Relaxed structures from a DFT study of the reaction O-Si(OEt)3* + O → O-Si(OEt)2(OCHMe)* + OH (hydrogen abstraction by a radical; following O-H* + Si(OEt)4 → O-Si(OEt)3* + EtOH; the grafted Si is bonded to one O of the surface) on α-cristobalite SiO2(101) with 4.9 single silanols per nm²

They can include metastable forms, forms that only their symmetry keeps from distorting, and reference structures, such as a clean host or a free molecule. Many lattices were held, and may come from another functional. Learned potentials proposed many of the starting structures, and made any amorphous part.

A slab (6 C, 30 H, 68 O and 33 Si atoms, net moment 2 μB), relaxed in r2SCAN+rVV10 with the first 40 atoms held:
137
Lattice="12.8567 0 0 -2.0524 12.6918 0 0 0 25" pbc="T T F"
H 7.08 2.814 6
H 3.353 5.987 6
H -0.375 9.16 6
H 8.755 12.333 6
H 1.73 0.184 6.474
H 10.859 3.357 6.474
H 7.132 6.53 6.474
H 3.405 9.703 6.474
O 5.86 1.102 7.332
O 2.133 4.275 7.332
O 11.262 7.448 7.332
O 7.535 10.621 7.332
Si 6.589 2.542 7.355
Si 2.862 5.715 7.355
Si -0.866 8.888 7.355
Si 8.264 12.061 7.355
Si 2.254 0.294 7.843
O 9.266 0.518 7.774
Si 11.383 3.467 7.843
O 5.539 3.691 7.774
Si 7.656 6.64 7.843
O 1.812 6.864 7.774
Si 3.929 9.813 7.843
O 10.942 10.037 7.774
O 0 2.816 7.898
O 9.129 5.989 7.898
O 5.402 9.162 7.898
O 1.675 12.335 7.898
Si 5.232 0.017 8.345
O 2.383 1.84 8.29
Si 1.505 3.19 8.345
O 11.512 5.013 8.29
Si 10.634 6.363 8.345
O 7.785 8.186 8.29
Si 6.907 9.536 8.345
O 4.058 11.358 8.29
O 7.806 2.577 8.414
O 4.078 5.75 8.414
O 0.351 8.923 8.414
O 9.48 12.096 8.414
Si 10.773 11.238 8.847
Si 9.111 1.721 8.851
O 10.409 2.68 8.864
Si 5.378 4.89 8.854
O 6.68 5.847 8.866
Si 1.651 8.066 8.854
O 2.953 9.021 8.867
O -0.773 12.185 8.87
O 5.255 0.63 9.844
O 1.526 3.841 9.817
O 10.683 7.013 9.818
O 6.915 10.172 9.829
O 5.188 4.292 10.344
O 10.5 10.661 10.33
O 8.956 1.154 10.353
O 1.464 7.497 10.358
O 0.155 2.114 11.243
O 9.22 5.325 11.191
Si 10.005 6.741 11.249
Si 4.617 0.374 11.306
Si 0.889 3.559 11.266
O 5.482 8.511 11.265
Si 6.271 9.929 11.288
O 1.756 11.655 11.251
O -0.162 4.736 11.621
O 8.976 7.934 11.586
O 3.605 1.581 11.671
O 5.275 11.138 11.66
Si 11.04 10.818 11.844
Si 9.444 1.375 11.884
Si 5.685 4.502 11.873
Si 1.937 7.676 11.897
O -0.35 10.149 11.933
O 10.913 0.757 12.143
O 7.165 3.9 12.102
O 3.412 7.076 12.141
O 5.798 6.072 12.225
O 9.57 2.943 12.261
Si 8.705 4.301 12.345
O 2.026 9.237 12.325
Si 1.152 10.594 12.308
O -1.649 12.367 12.268
O 5.763 0.346 12.446
Si 12.472 1.085 12.384
O 2.07 3.62 12.363
O 11.158 6.748 12.385
Si 4.965 7.446 12.378
O 7.454 9.923 12.393
Si -0.385 5.876 12.75
Si 8.756 9.042 12.748
O 8.372 0.629 12.821
Si 3.365 2.742 12.783
O 4.659 3.717 12.847
O 0.891 6.87 12.836
O 10.037 10.031 12.844
Si 5.094 12.267 12.82
O -0.125 1.753 13.847
O 8.907 5.031 13.795
O 1.17 11.291 13.763
O 5.162 8.065 13.865
H 0.802 1.783 14.138
O 2.94 2.125 14.216
H 9.803 4.973 14.16
O -0.742 5.184 14.182
H 8.659 7.355 14.214
H 6.068 8.244 14.151
O 8.439 8.296 14.161
O 5.073 11.66 14.307
H -0.357 4.319 14.366
H 4.391 11.044 14.628
H 3.482 1.436 14.66
H 3.018 8.377 14.996
H -0.874 8.744 14.952
H 6.431 1.65 15.147
Si 1.691 11.326 15.286
H -1.288 11.448 15.257
O 4.239 0.161 15.536
O 2.961 10.359 15.565
H 10.457 9.22 15.707
C -1.315 9.268 15.818
H 5.162 2.655 15.882
C 2.884 8.952 15.914
C -0.851 10.67 15.885
C 5.876 1.848 16.066
H 1.891 8.748 16.326
O 0.462 10.86 16.251
C 5.182 0.6 16.548
H 4.948 8.89 16.499
H -1.022 8.717 16.717
H 3.848 12.487 16.724
H 6.584 2.187 16.826
C 3.968 8.641 16.911
H 3.958 7.573 17.146
H 4.621 0.784 17.47
H 10.962 11.299 17.505
H 3.822 9.202 17.837
O 10.479 11.517 18.343

A slab (6 C, 29 H, 67 O and 33 Si atoms, net moment 1 μB), relaxed in r2SCAN+rVV10 with the first 40 atoms held:
135
Lattice="12.8567 0 0 -2.0524 12.6918 0 0 0 25" pbc="T T F"
H 7.08 2.814 6
H 3.353 5.987 6
H -0.375 9.16 6
H 8.755 12.333 6
H 1.73 0.184 6.474
H 10.859 3.357 6.474
H 7.132 6.53 6.474
H 3.405 9.703 6.474
O 5.86 1.102 7.332
O 2.133 4.275 7.332
O 11.262 7.448 7.332
O 7.535 10.621 7.332
Si 6.589 2.542 7.355
Si 2.862 5.715 7.355
Si -0.866 8.888 7.355
Si 8.264 12.061 7.355
Si 2.254 0.294 7.843
O 9.266 0.518 7.774
Si 11.383 3.467 7.843
O 5.539 3.691 7.774
Si 7.656 6.64 7.843
O 1.812 6.864 7.774
Si 3.929 9.813 7.843
O 10.942 10.037 7.774
O 0 2.816 7.898
O 9.129 5.989 7.898
O 5.402 9.162 7.898
O 1.675 12.335 7.898
Si 5.232 0.017 8.345
O 2.383 1.84 8.29
Si 1.505 3.19 8.345
O 11.512 5.013 8.29
Si 10.634 6.363 8.345
O 7.785 8.186 8.29
Si 6.907 9.536 8.345
O 4.058 11.358 8.29
O 7.806 2.577 8.414
O 4.078 5.75 8.414
O 0.351 8.923 8.414
O 9.48 12.096 8.414
Si 10.773 11.238 8.847
Si 9.111 1.721 8.851
O 10.409 2.68 8.864
Si 5.378 4.89 8.853
O 6.68 5.847 8.866
Si 1.651 8.066 8.854
O 2.954 9.021 8.867
O -0.772 12.185 8.869
O 5.252 0.63 9.845
O 1.528 3.845 9.814
O 10.682 7.013 9.818
O 6.913 10.172 9.83
O 5.189 4.291 10.344
O 10.501 10.664 10.331
O 8.957 1.154 10.353
O 1.462 7.499 10.359
O 0.15 2.121 11.233
O 9.21 5.333 11.192
Si 10 6.746 11.248
Si 4.615 0.378 11.308
Si 0.885 3.565 11.26
O 5.469 8.52 11.266
Si 6.265 9.934 11.287
O 1.754 11.66 11.259
O -0.167 4.742 11.611
O 8.975 7.943 11.583
O 3.604 1.587 11.672
O 5.273 11.148 11.658
Si 11.037 10.826 11.846
Si 9.442 1.381 11.884
Si 5.68 4.508 11.873
Si 1.931 7.68 11.899
O -0.354 10.156 11.939
O 10.912 0.766 12.149
O 7.16 3.905 12.111
O 3.405 7.077 12.144
O 5.793 6.079 12.218
O 9.565 2.95 12.256
Si 8.7 4.307 12.345
O 2.02 9.24 12.328
Si 1.148 10.599 12.317
O -1.65 12.377 12.264
O 5.762 0.355 12.447
Si 12.472 1.094 12.38
O 2.063 3.625 12.359
O 11.15 6.748 12.388
Si 4.958 7.451 12.377
O 7.445 9.925 12.394
Si -0.391 5.877 12.746
Si 8.752 9.049 12.745
O 8.372 0.635 12.823
Si 3.36 2.749 12.781
O 4.652 3.727 12.848
O 0.883 6.872 12.837
O 10.028 10.043 12.841
Si 5.092 12.274 12.82
O -0.115 1.773 13.838
O 8.909 5.033 13.797
O 1.169 11.294 13.772
O 5.156 8.064 13.867
H 0.816 1.8 14.119
H 9.811 4.983 14.149
H 6.063 8.253 14.145
O 2.931 2.135 14.215
O -0.742 5.17 14.173
H 8.66 7.359 14.207
O 8.438 8.299 14.158
H -0.377 4.29 14.329
O 5.069 11.664 14.306
H 4.373 11.067 14.635
H 3.473 1.446 14.661
H -0.661 8.783 14.821
H 2.984 8.416 15
H 6.389 1.704 15.105
Si 1.675 11.351 15.3
H -1.406 11.447 15.444
O 4.238 0.188 15.53
H 10.605 9.088 15.527
O 2.957 10.394 15.585
C -1.181 9.211 15.697
H 5.138 2.689 15.894
C 2.876 8.988 15.924
C -0.848 10.633 15.898
C 5.864 1.886 16.046
O 0.45 10.925 16.276
H 1.891 8.788 16.358
C 5.192 0.625 16.529
H 4.951 8.914 16.466
H -0.888 8.61 16.565
H 3.872 12.519 16.681
H 6.594 2.22 16.787
C 3.981 8.656 16.893
H 3.976 7.584 17.105
H 4.648 0.792 17.465
H 3.853 9.199 17.833
